When a surface Ga atom (bonded to 3 O, and to C of the adsorbate; 2.0 Å below the adsorbate-free surface's top heavy atom) beside reacted AlEt3 (split into C4H10Al (on O) and C2H5 (on Ga)) on amorphous InGaZnO4 with 6.9 OH per nm² (coverage 0.86 per nm²) is calculated with HSE06 ΔSCF on r²SCAN+rVV10 geometries (remark: its lab check passed, but had no case like this; one small patch, and a learned potential made the glass; the surface is metastable, as it has a lower form; its calibration, in a metal, may not carry over; other products may be lower), the core-level Ga 2p3/2 binding energy (from the vacuum level of the adsorbate-free surface, calibrated to one measured line) is 1121.70 eV.